Calculated properties

At the HSEsol level, tetragonal Pb₂TiSnO₆ in P4/mmm, no. 123 shows a theoretical band gap of 3.41 eV.
At the DFT-PBEsol level, tetragonal Cu₁₀Hg₂Sb₄S₁₃ in I4̄2m, no. 121 (+2% biaxial strain in the (001) plane, other dimensions held) shows a mean distance to the nearest neighbour of 2.323 Å, a shortest distance from Cu to its first shell of neighbours of 2.255 Å and a longest distance from Cu to its first shell of neighbours of 2.320 Å.
At the SevenNet-0+D3(BJ) (machine-learned potential) level, orthorhombic YAl₂N₃ in Cmc2₁, no. 36 (-2% uniaxial strain along [010]) shows an energy relative to the unstrained cell of 2.313 meV/atom and a uniaxial stress, positive in tension of -2.950 GPa.
At the GW (G₀W₀@PBE) level, tetragonal Zn₂SeS in P4̄m2, no. 115 (+2% biaxial strain in the (001) plane, other dimensions held) shows a theoretical smallest direct gap of 2.480 eV.
At the DFT-PBE level, trigonal CdMn₃Te₄ in P3̄m1, no. 164 (spins alternating (10-10) planes) shows a volume of 25.2 Å³ per atom.
At the DFT-PBE level, LaBiAl2O6 in R32 shows a hole mass (harmonic mean over directions) of 1.849 m_e.
According to TPSS, AlVGe2 in R3m (at 10 GPa) has a mean Fermi velocity of 2.463 10⁵ m/s.
At the DFT-PBEsol level, a sheet of HfSO4 shows an electron affinity of 4.96 eV.
According to rSCAN, portlandite (CaH₂O₂) (-0.75% biaxial strain in the (0001) plane) has a hole mass (harmonic mean over directions) of 1.306 m_e.
According to DFT-PBE, Ba2LaSbO6 in R-3 (+1% biaxial strain in the (0001) plane) has a lowest optical phonon at the zone centre (negative if imaginary) of 54.18 cm⁻¹.
At the DFT-PBEsol level, hexagonal YFe₃GaBi in P6̄m2, no. 187 (+3% uniaxial strain along [1-100]) shows a net magnetic moment of 0.00 μB per atom.
According to PBE+D3(BJ), monoclinic TaWS₂Se₂ in C2/m, no. 12 has a density of 8.453 g/cm³, a mean distance to the nearest neighbour of 2.479 Å, a lattice constant a of 13.37 Å, a lattice constant b of 3.318 Å, a lattice constant c of 5.717 Å and a β of the conventional cell of 114.6 °.